Computed values

## second transition state in the aqueous oxidation of the Ge-Ge bond of Ge(OH)2F-GeH3 (a cluster model of germanium) by peracetic acid, 3 further explicit waters, etchant at 1 mol/L, multistep oxidation; at this point: Ge-O forms
B3LYP-D4/C-PCM results
Ge-Ge distance (bond to the leaving group): 2.439 Å
magnitude of the imaginary frequency: 66 cm-1
Ge-O distance (forming bond): 2.648 Å
angle between the forming bond and the bond to the leaving group: 167 degrees

## third transition state in the aqueous cleavage of the Ge-Ge bond of Ge(GeH3)(OH)2-GeH3 (a cluster model of germanium) by F⁻, 2 further explicit waters, etchant at 1 mol/L, associative path; at this point: H transfer
B3LYP-D4/C-PCM results
Ge-Ge distance (bond to the leaving group): 4.112 Å
magnitude of the imaginary frequency: 1392 cm-1

## intermediate in the aqueous cleavage of the Ge-Ge bond of GeH3-GeH3 (a cluster model of germanium) by NH2O⁻, 3 further explicit waters, etchant at 1 mol/L, direct path with no adduct; at this point: with the bond broken and a new group on the center
B3LYP-D4/C-PCM results
Ge-Ge distance (bond to the leaving group): 6.142 Å
Ge-O distance (new bond): 1.849 Å
angle between the new bond and the bond to the leaving group: 22 degrees

## second transition structure in the aqueous cleavage of the germanium-germanium bond of Ge(OH)₃-GeH₃ (a cluster model of germanium) by NH₂O⁻, 3 further explicit waters, etchant at 1 mol/L, associative path; at this point: Ge-Ge breaks
B3LYP-D4/C-PCM results
Ge-Ge distance (bond to the leaving group): 3.395 Å
magnitude of the imaginary frequency: 80 cm-1

## the second transition state in the aqueous cleavage of the Ge-Ge bond of GeH(OH)2-GeH3 (a cluster model of germanium) by acid hydrolysis with H3O⁺, 3 further explicit waters, etchant at 1 mol/L, direct path with no adduct; at this point: 2 H transfers
B3LYP-D4/C-PCM results
Ge-Ge distance (bond to the leaving group): 4.252 Å
magnitude of the imaginary frequency: 577 cm-1

## the intermediate in the aqueous oxidation of the Ge-Ge bond of Ge(OH)3-GeH3 (a cluster model of germanium) by H2O2 with HCl, 3 further explicit waters, etchant at 1 mol/L, its parts already together, multistep oxidation; at this point: with the bond broken and nothing in its place
B3LYP-D4/C-PCM results
Ge-Ge distance (bond to the leaving group): 4.166 Å

## the transition state in the aqueous oxidation of the Ge-Ge bond of GeH3-GeH3 (a cluster model of germanium) by H2O2 with NH3, 3 further explicit waters, etchant at 1 mol/L, its parts already together, one-step oxidation; at this point: 2 Ge-O bonds form, Ge-Ge breaks and O-O breaks
B3LYP-D4/C-PCM results
Ge-Ge distance (bond to the leaving group): 2.574 Å
magnitude of the imaginary frequency: 521 cm-1
Ge-O distance (forming bond): 2.270 Å
angle between the forming bond and the bond to the leaving group: 54 degrees